GdCo4Ni (#65) | DFT (PBEsol) | total magnetic moment per atom: 2.14 Bohr magnetons per atom